According to r2SCAN+rVV10, the reaction GeH3SiH3(g) + H* → SiH3* + GeH4(g) (exchange with a surface group; the molecule's Si atom gives one of its own H atoms to the leaving group, and takes the surface's) at a surface Si atom on H-covered Si(111) (1.15 nm² cell) has a length of the new Si-Si bond in the product of 2.34 Å and a length of the new Si-H bond in the product of 1.49 Å. According to rev-vdW-DF2, the reaction CH3* → CH2* + H* on Al-terminated γ-TiAl(110) precovered with 10.2 CH3 per nm² (surface cell area 1.37 nm²) (remark: this method missed its lab check on clean surfaces' barriers; the surface itself rearranges; the layer rearranges into a lower form than its reference; the layer has a lower arrangement that the search missed; counts from the reactant's rearranged layer; the top may be too high, as its layer is in a higher form than the reactant's; may include a further rebuilding of the surface) has an activation barrier from the adsorbed reactant of 0.48 eV and a reverse activation barrier from the separately adsorbed products of 1.54 eV. At the hybrid DFT (HSE06) level, Se at the O position in beta-gallium oxide (at the O site with 4 Ga neighbors (average distance 2.01 Å), spin moment 0 μB in the +4 charge state and 1 μB in the +3 charge state, with the +3 charge state in a metastable structure) (remark: it has rearranged away from the named sites; one charge is never the lowest (negative U); an unsure charge correction; such values missed their lab check) shows a relaxation energy (charge +4, from the geometry of charge +3) of 2.04 eV, a Huang Rhys factor (charge +4, from the geometry of charge +3) of 57, an effective phonon energy (charge +4, along the +4/+3 configuration coordinate) of 32 meV and an effective phonon energy (charge +3, along the +4/+3 configuration coordinate) of 37 meV. According to r2SCAN+rVV10, the band of the bend of OH bonded to two Zn (one mode per cell) at the reacting site before the step O-H* + AlMe3 → O-AlMe2* + CH4 on amorphous InGaZnO4 with 6.9 OH/nm² (cell area 1.2 nm²) (remark: such values missed their lab check in r2SCAN+rVV10; one small patch, and a learned potential made the glass) has a harmonic wavenumber of 767 cm-1 and a harmonic wavenumber with D in place of H of 567 cm-1. According to ωB97X-D3(BJ), the reactant complex of the gas-phase ligand exchange Ti(CH3CH(CH3)O)4 + Al(CH3)3 → Ti(CH3CH(CH3)O)3(CH3) + Al(CH3CH(CH3)O)(CH3)2 (2S+1 = 1) has a Ti-O distance (bond that the reaction breaks) of 1.91 Å, a Ti-O Mayer bond order (bond that the reaction breaks) of 0.57, a Al-C distance (bond that the reaction breaks) of 1.99 Å, a Al-C Mayer bond order (bond that the reaction breaks) of 0.96, a Ti-C distance (bond that the reaction forms) of 3.12 Å and a Ti-C Mayer bond order (bond that the reaction forms) of 0.09. According to rev-vdW-DF2, the reaction Ti(N(CH3)2)3Cp(g) + 6 H2(g) → Ti(s) + 3 HCN(g) + 8 CH4(g) (remark: this method missed its lab check, putting depositions too far uphill) has an electronic reaction energy of 0.27 eV, a reaction free energy with each gas at 1 bar (200 °C) of -2.75 eV, a reaction free energy with each gas at 1 bar (300 °C) of -3.45 eV and a reaction free energy with each gas at 1 bar (400 °C) of -4.13 eV. According to LAK on r2SCAN geometries, an O atom (bonded to 3 Ga; 3.34 Å from the defect) at interstitial H (charge +1; as a hydroxyl; nearest metals Ga at 2.3 Å, Ga at 2.4 Å, Ga at 2.7 Å, Ga at 3.0 Å and Ga at 3.0 Å) in amorphous In-Ga-Zn oxide (In:Ga:Zn = 1:4:1) (remark: such values missed their lab check; a learned potential made the glass) has a quadrupole coupling C_Q of ¹⁷O of 4.67 MHz. According to ωB97X-D3(BJ), the transition state of the gas-phase protolysis Ti(N(CH3)2)3Cp + CH3OH → Ti(N(CH3)2)2(CH3O)Cp + HN(CH3)2 (singlet pathway) has a H-N distance (forming bond) of 1.36 Å and a H-N Mayer bond order (forming bond) of 0.33. According to r2SCAN+rVV10, the reaction Sr-O + H2 → Sr-H + H-O of one molecule with one Sr-O bond in amorphous SrTiO3 (lowest found in a search over such bonds) (remark: this method missed its lab check on reaction energies; a learned potential made the glass; the search is unsure in glasses with a metal; reducing the cations instead may be far more favourable; the attacked bond doesn't fully break) has a reaction energy (from the free gas and the empty glass, negative if favourable) of 0.08 eV. At the r2SCAN+rVV10 level, the reaction InCH3(g) → InCH3* (adsorption of a growth species) on clean AlAs(001)-c(4×4)β (1.28 nm² cell) (remark: a bond of the slab itself opens) shows a shortest bond from the adsorbed In to the surface's As of 2.74 Å, a Hirshfeld charge of the adsorbed In atom of 0.30 e and a Hirshfeld charge of the adsorbed C atom of -0.23 e. According to hybrid DFT (HSE06), an interstitial Li atom paired with Mg at the Si position in low quartz (silica) (charge +1, spin 1, about C2 symmetry, nucleus: O with 1 Si at 1.68 Å and 1 Mg at 1.96 Å, with the most spin, mean of 2 alike) (remark: the ground state is unsure) has a net p spin on the atom (in its PAW sphere) of 0.683 electrons. At the DFT (r2SCAN) level, an interstitial Ge atom in organosilicate glass (SiCOH) with CH3:Si = 1:1 (q = +1, ensemble mean over amorphous models, lowest-energy site in each) (remark: this method missed its lab check; the glass is a bond-switching model) shows a distance from Ge to its nearest atom of 2.09 Å.